Calculated properties

Q: What does r²SCAN give for an O atom (bonded to 2 In and 1 Ga; to 3 In and 1 Ga without the defect; 2.63 Å from the defect) at an O vacancy holding one H (charge +1; as H on metal; the missing O was bonded to 1 In, 2 Ga and 1 Zn; nearest metals Ga at 1.8 Å, Zn at 2.1 Å, In at 2.3 Å, Ga at 2.3 Å and Ga at 3.4 Å) in amorphous form of InGaZnO<sub>4</sub> (remark: such values missed their lab check; a learned potential made the glass; the sign means little, as η is near 1)?
A: The nuclear quadrupole coupling constant C_Q of ¹⁷O is 4.83 MHz and the η<sub>Q</sub> is 0.96.

Q: What does r²SCAN give for an O atom (bonded to 1 Ga and 3 Zn; 3.28 Å from the defect) at interstitial H (charge -1; as H on metal; nearest metals Zn at 1.5 Å, In at 2.0 Å, In at 3.3 Å, Zn at 3.6 Å and In at 3.7 Å) in amorphous indium gallium zinc oxide with an atomic ratio of In:Ga:Zn = 1:1:2 (remark: such values missed their lab check; a learned potential made the glass; usually not the lowest form at this charge; includes a lasting rearrangement of the glass)?
A: The nuclear quadrupole coupling constant C_Q of ¹⁷O is 1.74 MHz and the η<sub>Q</sub> is 0.44.

Task: estimate the HSE06 on r²SCAN geometries result for an O atom (bonded to 2 In and 1 Ga at 1.89 to 2.17 Å) in amorphous In-Ga-Zn oxide (In:Ga:Zn = 1:2:1) (defect-free, quenched sample 2) (remark: such values missed their lab check; a learned potential made the glass).
Answer: nuclear quadrupole coupling constant C_Q of ¹⁷O 4.14 MHz

Task: estimate the r²SCAN result for an O atom (bonded to 2 In and 1 Ga; 2.07 Å from the defect) at interstitial H (charge -1; as a hydroxyl; nearest metals Ga at 2.4 Å, In at 2.6 Å, Zn at 2.7 Å, In at 2.7 Å and In at 2.9 Å) in amorphous indium gallium zinc oxide with an atomic ratio of In:Ga:Zn = 3:1:2 (remark: such values missed their lab check; a learned potential made the glass; metals trap two of the electrons, and in HSE06 such forms are almost never as stable as charge +1; includes a lasting rearrangement of the glass).
Answer: nuclear quadrupole coupling constant C_Q of ¹⁷O 4.88 MHz and η<sub>Q</sub> 0.54

Q: What does HSE06 on r²SCAN geometries give for an O atom (bonded to 2 Ga and 1 Zn; 2.88 Å from the defect) at an O vacancy holding one H (charge +1; as H on metal; the missing O was bonded to 3 Ga; nearest metals Ga at 1.7 Å, Ga at 2.0 Å, Ga at 2.2 Å, Ga at 3.5 Å and Ga at 3.5 Å) in amorphous indium gallium zinc oxide with an atomic ratio of In:Ga:Zn = 1:3:2 (remark: such values missed their lab check; a learned potential made the glass)?
A: The nuclear quadrupole coupling constant C_Q of ¹⁷O is 5.19 MHz.

Task: estimate the r²SCAN result for an O atom (bonded to 1 Ga and 3 Zn; 2.97 Å from the defect) at an O vacancy (charge 0; the missing O was bonded to 2 In and 2 Zn; nearest metals Zn at 1.6 Å, Zn at 1.7 Å, In at 1.9 Å, In at 2.6 Å and Ga at 3.4 Å) in amorphous indium gallium zinc oxide with an atomic ratio of In:Ga:Zn = 2:1:2 (remark: such values missed their lab check; a learned potential made the glass).
Answer: nuclear quadrupole coupling constant C_Q of ¹⁷O 2.29 MHz and η<sub>Q</sub> 0.80

Q: What does LAK on r²SCAN geometries give for an O atom (bonded to 3 In and 1 Zn; 2.56 Å from the defect) at interstitial H (charge -1; as H on metal; nearest metals Zn at 1.6 Å, In at 2.3 Å, In at 2.5 Å, Zn at 2.8 Å and In at 3.1 Å) in amorphous In-Zn oxide (In:Zn = 1:2) (remark: such values missed their lab check; a learned potential made the glass; the structure isn't a minimum in HSE06; usually not the lowest form at this charge; includes a lasting rearrangement of the glass)?
A: The nuclear quadrupole coupling constant C_Q of ¹⁷O is 3.25 MHz.

Q: What does LAK on r²SCAN geometries give for an O atom (bonded to 2 In, 1 Ga and 1 Zn; 4.00 Å from the defect) at interstitial H (charge -1; as a hydroxyl; nearest metals In at 2.4 Å, In at 2.5 Å, In at 2.9 Å, Ga at 2.9 Å and Ga at 3.3 Å) in amorphous indium gallium zinc oxide with an atomic ratio of In:Ga:Zn = 3:1:1 (remark: such values missed their lab check; a learned potential made the glass; metals trap two of the electrons, and in HSE06 such forms are almost never as stable as charge +1)?
A: The nuclear quadrupole coupling constant C_Q of ¹⁷O is 2.17 MHz.

Q: What does HSE06 on r²SCAN geometries give for an O atom (bonded to 2 In and 2 Ga; to 2 In and 1 Ga without the defect; 3.47 Å from the defect) at an O vacancy (charge +2; the missing O was bonded to 1 Ga and 2 Zn; nearest metals Zn at 2.4 Å, Ga at 2.5 Å, Zn at 2.7 Å, Zn at 3.0 Å and Zn at 3.4 Å) in amorphous indium gallium zinc oxide with an atomic ratio of In:Ga:Zn = 5:1:3 (remark: such values missed their lab check; a learned potential made the glass; includes a lasting rearrangement of the glass)?
A: The nuclear quadrupole coupling constant C_Q of ¹⁷O is 1.60 MHz.

Task: estimate the LAK on r²SCAN geometries result for an O atom (bonded to 3 In and 1 Ga; 2.67 Å from the defect) at interstitial H (charge +1; as a hydroxyl; nearest metals In at 2.5 Å, In at 2.6 Å, Ga at 2.6 Å, In at 2.6 Å and In at 2.7 Å) in a-InGaO (In:Ga = 2:1) (remark: such values missed their lab check; a learned potential made the glass).
Answer: nuclear quadrupole coupling constant C_Q of ¹⁷O 3.47 MHz

Task: estimate the r²SCAN result for an O atom (bonded to 2 Ga and 1 Zn; 3.69 Å from the defect) at interstitial H (charge +1; as a hydroxyl; nearest metals Ga at 2.5 Å, Ga at 2.5 Å, Zn at 2.6 Å, Zn at 2.9 Å and Ga at 3.1 Å) in a-GaZnO (Ga:Zn = 5:1) (remark: such values missed their lab check; a learned potential made the glass).
Answer: nuclear quadrupole coupling constant C_Q of ¹⁷O 5.66 MHz and η<sub>Q</sub> 0.57

Q: What does HSE06 on r²SCAN geometries give for an O atom (bonded to 1 In and 2 Ga at 1.82 to 2.08 Å) in amorphous indium gallium zinc oxide with an atomic ratio of In:Ga:Zn = 1:4:1 (defect-free, melt-quenched sample 1) (remark: such values missed their lab check; a learned potential made the glass)?
A: The nuclear quadrupole coupling constant C_Q of ¹⁷O is 5.60 MHz.